DFT-HSE06 predicts that AlS (space group P63/mmc) has a calculated minimum direct band gap of 3.16 eV.